GeSi2 [P3m1]
functional: GFN1-xTB (tight binding)
calculated widest gap near the Fermi level: 0.279 eV
calculated gap between filled and empty levels: 0.279 eV

BaLiAgGeSe4 [I-4]
functional: HSE06@PBE
calculated widest gap near the Fermi level: 1.734 eV
calculated gap between filled and empty levels: 1.734 eV